Calculated properties

- aluminium phosphide in P63/mmc, no. 194: SG4 lowest optical phonon at the zone centre (negative if imaginary) -228.7 cm⁻¹
- RuAgP in F-43m: PBEsol volume 15.1 Å³/atom
- V4Ru4Zn3Cu in I4mm: r2SCAN density of states within about 0.4 eV of the Fermi level 0.612 states/eV per atom
- ScYC3N6 in Cm, no. 8: vdW-DF-C09 energy of formation -0.99 eV/atom